Calculated properties

Cr2PtAu5 [I4/mmm] | PBEsol+DMFT | largest long-lived d-shell local moment in the paramagnetic state 4.449 μB | largest instantaneous d-shell magnetic moment 4.516 μB
Au₂MgSrSi₂ [No. 164] | r2SCAN+rVV10 | computed bandgap 0.00 eV
Cu₂Pd₃Ge [No. 65], -3% [010] uniaxial strain, lateral dimensions fixed | SOGGA | computed bandgap 0.00 eV
ordered Cd₀.₅Hg₀.₅S [No. 26] | r2SCAN+rVV10 | ΔHf -0.54 eV atom⁻¹
ordered Mg₀.₂₅Cd₀.₇₅S₀.₅Se₀.₅ [No. 160], P = 3 GPa | DFT (PBEsol) | frequency of the lowest Γ-point optical mode (negative values denote imaginary frequencies) 23.73 cm^-1
PbCo₂Mn [No. 225] | HSEsol | computed bandgap 0.00 eV
Mg₂CaP₂ [No. 164] | DFT (PBEsol) | static dielectric constant κ 14.8
Ba2Ca4HfO8 [I4/mmm] | r2SCAN+rVV10 | me* 0.61 m0
AuBaO₄ [No. 2] | HSE06 hybrid DFT | computed direct band gap 2.349 eV
SiWCN [P3m1] | OFR2 | V/N 10.9 Å³/atom
Ba4SrTe5 [I4/mmm] | r2SCAN meta-GGA | ΔHf -2.10 eV atom⁻¹
InHfSc₂C [No. 123] | HSE06 hybrid DFT | V/N 18.4 Å³/atom